DFT-HSE06 run on cubic Zr3PbO4F6 in Fm-3m finished: electronic permittivity = 3.77, refractive index = 1.94, birefringence = 0.000, reflectance below the gap = 0.102, electronic polarisability = 18.8 Å³ per formula unit
r2SCAN+U and HSE06 run on monoclinic Mn3(AsO4)2 (manganese orthoarsenate) in P2_1/c finished: static dielectric constant = 12.5
r2SCAN+rVV10 run on trigonal Ba3Te2Se in P-3m1 finished: rms displacement at 298 K (Ba, c) = 0.109 Å, rms displacement at 298 K (Ba, perpendicular to c) = 0.107 Å, rms displacement at 298 K (Te, c) = 0.109 Å, rms displacement at 298 K (Te, perpendicular to c) = 0.109 Å, rms displacement at 298 K (Se, c) = 0.113 Å, rms displacement at 298 K (Se, perpendicular to c) = 0.109 Å
DFT-r2SCAN run on BaZn3V2O8(OH)2 in R-3m (remark: has imaginary modes; without LO-TO splitting) finished: highest zone-center phonon frequency = 3033 cm⁻¹
r2SCAN+rVV10 run on monoclinic MnBaSe2 in P2_1/c, T/K = 300 finished: frequency below which heat is carried in 100 nm grains (50%) = 38 cm-1, frequency below which heat is carried in 100 nm grains (90%) = 108 cm-1
PBEsol+SOC run on rhombohedral Bi2AsTe in R-3m finished: superconducting gap = 0.63 meV, gap spread = 36 %, London penetration depth = 43 nm, coherence length = 170 nm, Sommerfeld coefficient with phonon enhancement = 8.8 mJ/(K² mol of formula units), states of both spins at Fermi level = 0.50 per eV per atom
r2SCAN and r2SCAN+rVV10 run on orthorhombic PNF2 in Cmc2_1 finished: electronic permittivity = 2.29, ionic permittivity = 1.24, refractive index = 1.51, birefringence = 0.224, reflectance below the gap = 0.042, electronic polarisability = 3.79 Å³ per formula unit [experimental value: PNF2 (monoclinic, P21/c): refractive index 1.428 (single crystal, middle principal value)]
DFT-r2SCAN run on LaMg2ZnP3 in P63/mmc, at 300 K finished: lattice thermal conductivity within one 100 nm grain (a) = 6.6 W/(m K), lattice thermal conductivity within one 100 nm grain (b) = 6.6 W/(m K), lattice thermal conductivity within one 100 nm grain (c) = 1.6 W/(m K)
r2SCAN+SOC run on monoclinic SnAu3P7 in P2_1/m, p-type conduction (remark: The undoped crystal's own electrons and holes change the coefficient by 10 μV/K or more up to 10¹⁹ per cm³ at 300 K, up to 10²⁰ at 600 K and up to 10²⁰ at 900 K, and the second set's often at heavier doping and lower temperature too. Those values, of which some even have their sign reversed, hang on the gap, and on giving electrons and holes the same relaxation time. r2SCAN usually makes a gap too narrow. HSE06 gives these bands a gap of 0.47 eV) finished: highest power factor over relaxation time (300 K) = 8.7 ×10¹⁰ W/(m K² s), highest power factor over relaxation time (600 K) = 19 ×10¹⁰ W/(m K² s), highest power factor over relaxation time (900 K) = 28 ×10¹⁰ W/(m K² s)
DFT-HSE06 run on rhombohedral InBi3S6 in R3m finished: electronic permittivity = 9.99, refractive index = 3.16, birefringence = 0.723, reflectance below the gap = 0.270, electronic polarisability = 45.1 Å³ per formula unit
DFT-r2SCAN run on orthorhombic In2IrSr in Cmcm finished: mean linear thermal expansion (100 K) = 11.2 ppm/K, mean linear thermal expansion (200 K) = 13.1 ppm/K, mean linear thermal expansion (300 K) = 13.5 ppm/K, mean linear thermal expansion (400 K) = 13.7 ppm/K, mean linear thermal expansion (500 K) = 13.8 ppm/K, mean linear thermal expansion (700 K) = 14.0 ppm/K
DFT-r2SCAN run on orthorhombic Pt3CaO6 in Cmmm finished: vibrational free energy (50 K) = 72 meV/atom, vibrational free energy (100 K) = 71 meV/atom, vibrational free energy (200 K) = 62 meV/atom, vibrational free energy (298 K) = 47 meV/atom, vibrational free energy (600 K) = -33 meV/atom, vibrational free energy (1000 K) = -195 meV/atom
HSE06+SOC run on rhombohedral InCdSbTe in R3m, p-type conduction finished: Seebeck coefficient at 600 K (doping 1e+18 per cm³) = 473 μV/K, Seebeck coefficient at 600 K (doping 1e+19 per cm³) = 288 μV/K, Seebeck coefficient at 600 K (doping 1e+20 per cm³) = 141 μV/K, Seebeck coefficient at 600 K (doping 1e+21 per cm³) = 46 μV/K
DFT-r2SCAN run on Sr2Bi2O5 in Pnma finished: nearest neighbours (Bi–O) = 2.05 Å, nearest neighbours (Sr–O) = 2.51 Å
r2SCAN+SOC run on hafnon (hafnium(IV) silicate), negative charge carriers (e⁻) finished: highest power factor over relaxation time (300 K) = 37 ×10¹⁰ W/(m K² s), highest power factor over relaxation time (600 K) = 57 ×10¹⁰ W/(m K² s), highest power factor over relaxation time (900 K) = 62 ×10¹⁰ W/(m K² s)
r2SCAN+rVV10 run on LaBiSe3 in P21/m, at 300 K finished: frequency below which heat is carried in 100 nm grains (50%) = 42 cm-1, frequency below which heat is carried in 100 nm grains (90%) = 124 cm-1